Calculated properties

Crystal  Symmetry  Functional  Static permittivity
Ba2FeGe2O7  #113  r2SCAN+U and HSE06  9.3